First-principles data

bixbyite indium oxide, Te(O) center, net magnetization 0 μB (q = +4), 1 μB (q = +3) | DD-r2SCAN (remark: it has rearranged away from the named sites; one charge is never the lowest (negative U); the host also self-traps holes; such barriers missed their lab check, and real ones can be far lower) | ΔEb for hole capture, q = +3 (classical, from potential energy curves along the configuration coordinate) 0.36 eV
sapphire (alumina), Va(O)–N(O) pair, net magnetization 0 μB (q = +1), 1 μB (q = 0) | HISS (remark: such barriers missed their lab check, and real ones can be far lower) | classical electron capture barrier at charge +1 from the configuration coordinate diagram 1.62 eV | Marcus activation energy for electron capture by the defect in charge state +1 1.42 eV | ΔEb for hole capture, q = 0 (classical, from potential energy curves along the configuration coordinate) 1.80 eV | Marcus activation energy for hole capture by the defect in charge state 0 1.58 eV
beta-silicon carbide, Rh(Si) center, net magnetization 0 μB (q = +1), 1 μB (q = 0) | HISS (remark: the carrier changes its orbital on the way; from an extrapolated curve; such barriers missed their lab check, and real ones can be far lower) | classical electron capture barrier at charge +1 from the configuration coordinate diagram 0.18 eV
orthorhombic hafnium oxide (HfO2) (Pca21, orthorhombic), Al(Hf) center, net magnetization 2 μB (q = +1), 1 μB (q = 0) | HISS (remark: the same atoms are lower as another defect; such barriers missed their lab check, and real ones can be far lower) | ΔEb for hole capture, q = 0 (classical, from potential energy curves along the configuration coordinate) 0.03 eV | Marcus activation energy for hole capture by the defect in charge state 0 0.03 eV
monoclinic gallium oxide, H(i)–Va(Ga) pair, at the Ga site with 4 O neighbors (average distance 1.84 Å), spin moment 1 μB in the -1 charge state and 0 μB in the -2 charge state, with the -2 charge state in a metastable structure | DD-r2SCAN (remark: the host also self-traps holes; from an extrapolated curve; such barriers missed their lab check, and real ones can be far lower) | ΔEb for hole capture, q = -2 (classical, from potential energy curves along the configuration coordinate) 0.69 eV
monoclinic ZrO2 (P21/c), interstitial O, net spin 1 μB at charge -1 and 0 μB at charge -2 | HSE06 (remark: one charge is never the lowest (negative U); such barriers missed their lab check, and real ones can be far lower) | classical electron capture barrier at charge -1 from the configuration coordinate diagram 0.22 eV | Marcus activation energy for electron capture by the defect in charge state -1 0.33 eV
zinc-blende gallium arsenide, Va(Ga)–O(As) pair, net magnetization 2 μB (q = 0), 1 μB (q = -1) | HISS (remark: the carrier changes its orbital on the way; from an extrapolated curve; such barriers missed their lab check, and real ones can be far lower) | classical electron capture barrier at charge 0 from the configuration coordinate diagram 0.64 eV | ΔEb for hole capture, q = -1 (classical, from potential energy curves along the configuration coordinate) 0.05 eV
B4 zinc oxide, Va(O)–Ag(Zn) pair, net magnetization 1 μB (q = +2), 0 μB (q = +1) | r²SCAN (remark: one vibration describes it poorly; one charge would lose its carrier to a band; such barriers missed their lab check, and real ones can be far lower) | classical electron capture barrier at charge +2 from the configuration coordinate diagram 0.71 eV | ΔEb for hole capture, q = +1 (classical, from potential energy curves along the configuration coordinate) 0.49 eV
wurtzite GaN (P63mc), Al on Ga's site next to Li on Ga's site, net spin 1 μB at charge -1 and 0 μB at charge -2 | HISS (remark: from an extrapolated curve; such barriers missed their lab check, and real ones can be far lower) | ΔEb for hole capture, q = -2 (classical, from potential energy curves along the configuration coordinate) 0.23 eV
hexagonal La2O3 (P-3m1), C on La's site, net spin 1 μB at charge +2 and 0 μB at charge +1 | HSE06 (remark: the same atoms are lower as another defect; the host also self-traps holes; from an extrapolated curve; such barriers missed their lab check, and real ones can be far lower) | ΔEb for hole capture, q = +1 (classical, from potential energy curves along the configuration coordinate) 0.06 eV | Marcus activation energy for hole capture by the defect in charge state +1 0.08 eV
wurtzite aluminum nitride, Mn(Al) center, net magnetization 2 μB (q = +2), 3 μB (q = +1) | HSE06 (remark: such barriers missed their lab check, and real ones can be far lower) | ΔEb for hole capture, q = +1 (classical, from potential energy curves along the configuration coordinate) 0.00 eV | Marcus activation energy for hole capture by the defect in charge state +1 0.00 eV
anatase (titanium dioxide), Al(Ti) center, net magnetization 2 μB (q = +1), 1 μB (q = 0) | HSE06 (remark: the same atoms are lower as another defect; from an extrapolated curve; such barriers missed their lab check, and real ones can be far lower) | classical electron capture barrier at charge +1 from the configuration coordinate diagram 0.55 eV | Marcus activation energy for electron capture by the defect in charge state +1 0.68 eV